DFT results

## hexagonal gallium(III) nitride, complex of a Ga vacancy and a Mn substitutional on Ga, charge -2, spin 3/2, about Cs symmetry, nucleus: Ga with 4 N at 1.94 to 1.96 Å, 3.21 Å from the atom with the most spin, mean of 2 alike
DD-PBE0 on HSE06 geometries results
remark: may be spin-contaminated; the isotropic part lacks core polarization
isotropic ⁶⁹Ga hyperfine coupling a: 7.25 MHz
axial ⁶⁹Ga hyperfine coupling b (A∥ = a + 2b): 0.60 MHz

## β-gallia (C2/m), Li substitutional on Ga, charge -1, spin 1/2, on the Ga site with 4 O at a mean 1.84 Å, about Cs symmetry, nucleus: Ga with 6 O at 1.93 to 2.10 Å, 2.01 Å from the atom with the most spin, mean of 2 alike
hybrid DFT (HSE06) results
remark: the isotropic part lacks core polarization
isotropic ⁶⁹Ga hyperfine coupling a: -67.5 MHz
axial ⁶⁹Ga hyperfine coupling b (A∥ = a + 2b): -0.91 MHz

## zinc-blende GaAs (F-43m), Te on As's site next to a vacancy of Ga, charge -1, spin 1/2, about Cs symmetry, nucleus: Ga with 4 As at 2.45 to 2.47 Å, 2.45 Å from the atom with the most spin
DD-PBE0 on HSE06 geometries results
remark: sensitive to the k-mesh; the isotropic part lacks core polarization
isotropic ⁶⁹Ga hyperfine coupling a: -32.7 MHz
axial ⁶⁹Ga hyperfine coupling b (A∥ = a + 2b): 2.41 MHz